Simulation summary

Within r²SCAN, Al2Ti3Si2O13 [P31m] is found to have a static permittivity of 16.3.